Computed values

compound; space group; theory; calculated k-mesh bandgap (can be wider than the actual bandgap, values under 0.1 eV given as 0) [eV]
monoclinic LiCo2P2O8; C2, no. 5; PBE+U; 0.85
orthorhombic V3CrO4F4; Ama2, no. 40; PBE+U; 1.56
Li2FeF5; C2/c; r2SCAN; 2.51
monoclinic Li3Cr3VO8; C2/m, no. 12; PBE+U; 1.76
orthorhombic YReMn11; Imm2, no. 44; PBE; 0.00
Rb2PdNi3O6; C2/m; r2SCAN; 1.01
monoclinic Li4Ti5Fe3O16; Cm, no. 8; PBE+U; 1.57
Rb3MgCo2F9; P4/mmm; PBE+U; 2.52